Simulation summary

Calculations on HfSnTe₂Se₂ (C2) with r²SCAN yield an energy of formation of -0.57 eV per atom.
With PBEsol, we obtain for Sr₂CaWO₆ (P2₁/c) an energy of formation of -2.91 eV per atom.
Calculations on Ti₂Pb₃C₃Sn₂ (R3m) with r²SCAN (remark: doubtful: it includes the strain energy of another functional's geometry) yield an energy of formation of 0.94 eV per atom.
Calculations on InBAsSb (R3m) with PBE yield an energy of formation of 0.22 eV per atom.
Calculations on Ni5Au7AgSn3 (Amm2) with r2SCAN+rVV10 (remark: doubtful: it includes the strain energy of another functional's geometry) yield an energy of formation of 0.08 eV per atom.
With vdW-DF-cx, we obtain for V3Se4 (C2/m) (spins ferromagnetic) (remark: doubtful: it includes the strain energy of another functional's geometry) an energy of formation of -0.75 eV per atom.
With PBE, we obtain for TaHfSi (P3₂12) an energy of formation of -0.29 eV per atom.
Calculations on GaB₂N₂P (P3m1) with PET-OMAD-S (machine-learned potential) yield an energy of formation of -0.47 eV per atom.
Calculations on NaCu₃HfSe₄ (P-43m) with PBEsol yield an energy of formation of -0.64 eV per atom.
Calculations on PdGeAs (F-43m) with MACE-MPA-0 (machine-learned potential) yield an energy of formation of -0.20 eV per atom.
With MACE-MPA-0 (machine-learned potential), we obtain for Ga₄TeSeS₂ (Ama2) an energy of formation of -0.39 eV per atom.
Calculations on CoVS₄ (Cmmm) with SevenNet-0 (machine-learned potential) yield an energy of formation of -0.44 eV per atom.
With PBE+D3(BJ), we obtain for SnReS2Se2 (P3m1) an energy of formation of -0.16 eV per atom.
With MACE-MPA-0 (machine-learned potential), we obtain for AlNbO4 (P-1) an energy of formation of -2.85 eV per atom.
With PET-OMat-S (machine-learned potential), we obtain for K₄ZnCSe (R3m) an energy of formation of 0.00 eV per atom.
Calculations on Ni₂PCl (P-4m2) with LDA yield an energy of formation of -0.34 eV per atom.